First-principles data

V_O near the a-La2O3/a-HfO2 interface, z = 1.2 Å into a-La2O3 (z = 0 at interface 1), bonding neighbors: 1 Hf, 3 La by HISS (remark: one site in one model; the glass itself may hold the carrier; the same calculation in HSE06 missed its lab check) -> thermodynamic charge-state transition energy (0/-1) measured from the valence band top of amorphous La2O3 4.89 eV, thermodynamic charge-state transition energy (-1/-2) measured from the valence band top of amorphous La2O3 5.17 eV